DFT results

When La2O3 (Pnma) is calculated with DFT (r2SCAN), the E_form is -3.6 eV per atom. When La2O3 (A-type, P-3m1) is measured, the formation enthalpy is -1793.7 kJ/mol, or -3.7181 eV/atom (298 K). We ran DFT (r2SCAN) on tetragonal HfPO₃N (P4₁, #76) and found that its magnetic moment per atom is 0.0 μB per atom. We ran DFT (r2SCAN) on trigonal Ti₂Cd₂N (P-3m1, #164) and found that its modulus of elasticity in shear is 75 GPa and its tensile modulus is 186 GPa. We ran DFT (r2SCAN) on zircon ScVO₄ and found that its Fröhlich coupling constant for electrons is 2.33, its Fröhlich polaron binding energy for electrons is 174.3 meV, its phonon-renormalised electron mass (Fröhlich polaron) is 1.798 m_0, its hole Fröhlich coupling constant α is 4.37, its large hole polaron binding energy is 334.8 meV and its effective mass of the large hole polaron is 12.508 m_0. We ran DFT (r2SCAN) on a dilute solid solution of oxygen in rhombohedral Mg₂Ti₃Ta₄N₉ (R-3m, #166) and found that its N-site substitutional solution enthalpy of O is -7.82 eV, its ΔH_sol(O on N site) at saturation is -2.21 eV and its volume change per O atom substituting for N is -2.6 Å³. When LiHg22Cd8CmS32 (P-42m) is calculated with r2SCAN+rVV10, the K0 is 59 GPa. We ran r2SCAN+D4 on rhombohedral Ta₄AsSe₈ (R3m, #160) (nonmagnetic calculation) and found that its E_form is -0.7 eV per atom. When triclinic Zr₃₂N₄₃ (P-1, #2) is calculated with DFT (r2SCAN) (remark: the magnetic order is undecided), the largest site-resolved magnetic moment is 0.61 μ_B, the saturation magnetisation μ_0M_s is 0.01 T and the FM stabilisation energy against the most favourable competing order is 0.0 meV per magnetic atom.